TiTa2W3 intermetallic [#123] / r2SCAN / electric field gradient V_zz at Ti 0.39 ×10²¹ V/m² / Ti-site field-gradient asymmetry parameter 0.00 / absolute value of the nuclear quadrupole coupling constant of titanium 2.31 MHz / Ti NQR frequency ν_NQR (highest line) 0.495 MHz / electric field gradient V_zz at Ta -1.02 ×10²¹ V/m² / Ta-site field-gradient asymmetry parameter 0.00
In5Te (indium telluride) [#65] / r2SCAN / electronic density of states N(E_F) with SO coupling 0.37 per eV per atom
PbLa2I2 (lead lanthanum iodide) [#164] / r²SCAN+rVV10 shifted to the HSE06 gap / n_o(589 nm) 2.04 / c-axis refractive index at 589 nm 3.20
Sc3Ru2RhAl3 intermetallic [#189] / r2SCAN / E_f -0.72 eV atom⁻¹